Simulation summary

amorphous In-Zn oxide (In:Zn = 1:2), O atom (bonded to 1 In and 3 Zn; 2.88 Å from the defect) at an O vacancy holding one H (charge +1; as H on metal; the missing O was bonded to 1 In and 3 Zn; nearest metals Zn at 1.9 Å, Zn at 1.9 Å, In at 2.4 Å, Zn at 2.8 Å and In at 3.0 Å) by LAK on r2SCAN geometries (remark: such values missed their lab check; a learned potential made the glass; includes a lasting rearrangement of the glass) → quadrupole coupling C_Q of ¹⁷O -0.68 MHz
amorphous Ga-Zn-O with Ga:Zn = 5:1, O atom (bonded to 2 Ga and 2 Zn; to 2 Ga and 1 Zn without the defect; 2.67 Å from the defect) at interstitial H (charge -1; as a hydroxyl; nearest metals Ga at 2.3 Å, Ga at 2.6 Å, Ga at 2.7 Å, Zn at 3.0 Å and Ga at 3.2 Å) by HSE06 on r2SCAN geometries (remark: such values missed their lab check; a learned potential made the glass; metals trap two of the electrons; includes a lasting rearrangement of the glass) → quadrupole coupling C_Q of ¹⁷O -3.29 MHz
amorphous In-Ga-O with In:Ga = 1:5, O atom (bonded to 2 Ga; to 1 In and 2 Ga without the defect; 3.09 Å from the defect) at an O vacancy holding one H (charge +1; as H on metal; the missing O was bonded to 1 In and 2 Ga; nearest metals Ga at 1.6 Å, In at 2.3 Å, Ga at 2.7 Å, Ga at 2.9 Å and Ga at 3.2 Å) by HSE06 on r2SCAN geometries (remark: such values missed their lab check; a learned potential made the glass; includes a lasting rearrangement of the glass) → quadrupole coupling C_Q of ¹⁷O 5.35 MHz
amorphous In-Zn-O with In:Zn = 2:1, O atom (bonded to 3 In and 1 Zn at 1.96 to 2.23 Å), defect-free, quenched sample 5 by r2SCAN with semicore states (remark: such values missed their lab check; a learned potential made the glass) → quadrupole coupling C_Q of ¹⁷O 2.89 MHz
amorphous In-Zn-O with In:Zn = 1:3, O atom (bonded to 3 In; 3.33 Å from the defect) at an O vacancy holding two H (charge 0; as two H on metals; the missing O was bonded to 3 In and 1 Zn; nearest metals In at 1.7 Å, Zn at 2.3 Å, In at 2.4 Å, In at 2.7 Å and In at 3.6 Å) by r2SCAN (remark: such values missed their lab check; a learned potential made the glass) → quadrupole coupling C_Q of ¹⁷O 4.75 MHz, field-gradient asymmetry η 0.39
amorphous phase of In-Ga-Zn-O with 2:1:3 cation stoichiometry, O atom (bonded to 2 In, 1 Ga and 1 Zn at 1.84 to 2.39 Å), defect-free, quenched sample 7 by LAK on r2SCAN geometries (remark: such values missed their lab check; a learned potential made the glass) → quadrupole coupling C_Q of ¹⁷O -3.68 MHz
InGaZnO4 in a low-density amorphous state at 5.24 g/cm³, O atom (bonded to 1 In, 1 Ga and 1 Zn; 3.98 Å from the defect) at interstitial H (charge +1; as a hydroxyl; nearest metals Zn at 2.4 Å, Zn at 2.4 Å, Zn at 2.7 Å, In at 2.8 Å and Ga at 2.9 Å) by HSE06 on r2SCAN geometries (remark: such values missed their lab check; a learned potential made the glass; includes a lasting rearrangement of the glass) → quadrupole coupling C_Q of ¹⁷O 5.61 MHz
amorphous phase of In-Ga-Zn-O with 1:3:6 cation stoichiometry, O atom (bonded to 1 Ga and 2 Zn; 3.26 Å from the defect) at an O vacancy holding two H (charge 0; as two H on metals; the missing O was bonded to 4 Zn; nearest metals Zn at 1.8 Å, Zn at 2.1 Å, Zn at 2.4 Å, Zn at 2.8 Å and Ga at 3.4 Å) by HSE06 on r2SCAN geometries (remark: such values missed their lab check; a learned potential made the glass) → quadrupole coupling C_Q of ¹⁷O 5.21 MHz
amorphous Ga-Zn-O with Ga:Zn = 1:2, O atom (bonded to 1 Ga and 2 Zn; 3.43 Å from the defect) at interstitial H (charge -1; as a hydroxyl; nearest metals Ga at 2.4 Å, Zn at 2.4 Å, Zn at 2.5 Å, Zn at 2.6 Å and Zn at 2.7 Å) by r2SCAN (remark: such values missed their lab check; a learned potential made the glass; metals trap two of the electrons, and in HSE06 such forms are almost never as stable as charge +1; the sign means little, as η is near 1) → quadrupole coupling C_Q of ¹⁷O -4.46 MHz, field-gradient asymmetry η 0.98
amorphous phase of In-Ga-Zn-O with 5:1:3 cation stoichiometry, O atom (bonded to 4 In; 3.09 Å from the defect) at an O vacancy holding two H (charge 0; as two H on metals; the missing O was bonded to 2 In and 2 Zn; nearest metals In at 2.1 Å, Zn at 2.3 Å, In at 2.4 Å, Zn at 2.6 Å and Zn at 3.7 Å) by HSE06 on r2SCAN geometries (remark: such values missed their lab check; a learned potential made the glass) → quadrupole coupling C_Q of ¹⁷O -2.11 MHz
amorphous phase of In-Ga-Zn-O with 1:1:4 cation stoichiometry, O atom (bonded to 1 In and 3 Zn; 3.43 Å from the defect) at an O vacancy holding one H (charge -1; as H on metal; the missing O was bonded to 1 Ga and 2 Zn; nearest metals Ga at 1.6 Å, Zn at 1.7 Å, Zn at 2.3 Å, Zn at 3.1 Å and Zn at 3.2 Å) by HSE06 on r2SCAN geometries (remark: such values missed their lab check; a learned potential made the glass; metals trap two of the electrons, and in HSE06 such forms are almost never as stable as charge +1) → quadrupole coupling C_Q of ¹⁷O 3.95 MHz
amorphous Ga-Zn-O with Ga:Zn = 1:5, O atom (bonded to 4 Zn; 3.22 Å from the defect) at an O vacancy (charge 0; the missing O was bonded to 1 Ga and 3 Zn; nearest metals Zn at 1.5 Å, Zn at 1.6 Å, Zn at 1.6 Å, Ga at 2.6 Å and Zn at 3.2 Å) by LAK on r2SCAN geometries (remark: such values missed their lab check; a learned potential made the glass) → quadrupole coupling C_Q of ¹⁷O -1.95 MHz
amorphous In-Ga-O with In:Ga = 2:1, O atom (bonded to 3 In and 1 Ga; 2.71 Å from the defect) at an O vacancy holding one H (charge -1; as H on metal; the missing O was bonded to 2 In and 1 Ga; nearest metals Ga at 1.6 Å, In at 1.9 Å, In at 2.4 Å, In at 3.1 Å and Ga at 3.1 Å) by r2SCAN (remark: such values missed their lab check; a learned potential made the glass; metals trap two of the electrons, and in HSE06 such forms are almost never as stable as charge +1; the sign means little, as η is near 1) → quadrupole coupling C_Q of ¹⁷O -2.85 MHz, field-gradient asymmetry η 0.91
amorphous In-Zn oxide (In:Zn = 1:5), O atom (bonded to 4 Zn; 3.24 Å from the defect) at interstitial H (charge -1; as H on metal; nearest metals Zn at 1.7 Å, Zn at 1.8 Å, Zn at 2.2 Å, Zn at 2.7 Å and Zn at 2.7 Å) by LAK on r2SCAN geometries (remark: such values missed their lab check; a learned potential made the glass; usually not the lowest form at this charge) → quadrupole coupling C_Q of ¹⁷O -1.60 MHz
amorphous In2O3, O atom (bonded to 3 In; 2.90 Å from the defect) at interstitial H (charge -1; as H on metal; nearest metals In at 1.9 Å, In at 2.0 Å, In at 2.8 Å, In at 3.0 Å and In at 3.3 Å) by HSE06 on r2SCAN geometries (remark: such values missed their lab check; a learned potential made the glass; usually not the lowest form at this charge) → quadrupole coupling C_Q of ¹⁷O 5.74 MHz
amorphous phase of In-Ga-Zn-O with 1:3:2 cation stoichiometry, O atom (bonded to 2 Ga and 1 Zn at 1.82 to 1.99 Å), defect-free, quenched sample 6 by r2SCAN with semicore states (remark: such values missed their lab check; a learned potential made the glass) → quadrupole coupling C_Q of ¹⁷O -4.53 MHz